DFT results

tetragonal calcium hydride bromide (P4/nmm) was studied in r2SCAN+rVV10, where its mean hole mass within the layers equals 2.73 mₑ.

Sn2P2Se6 (R-3) was studied in r2SCAN+rVV10, where its mean hole mass within the layers equals 0.44 mₑ.

Within r2SCAN+rVV10, trigonal La2GeI2 (P-3m1) is found to have a mean hole mass within the layers of 0.86 mₑ.

tetragonal yttrium oxybromide (P4/nmm) was studied in r2SCAN+rVV10, where its mean hole mass within the layers equals 2.28 mₑ.

orthorhombic In2LaI5 (Amm2) was studied in derived from a calculation of effective masses (r2SCAN on HSE06+D3's structure, without spin-orbit coupling), where its mean hole mass within the layers equals 0.32 mₑ.